Simulation summary

dissociation of Mn(CO)⁺ into Mn⁺ and CO in the gas phase by ωB97M-V//ωB97X-D3(BJ) (remark: not checked against measurements) -> energy of dissociation at 0 K 0.45 eV
the gas-phase dissociation Fe(CO)3(NCMe)⁺ → Fe(CO)2(NCMe) + CO⁺, NCMe: acetonitrile by ωB97M-V//ωB97X-D3(BJ) (remark: not checked against measurements; a ground state's spin is unsure) -> energy of dissociation at 0 K 9.66 eV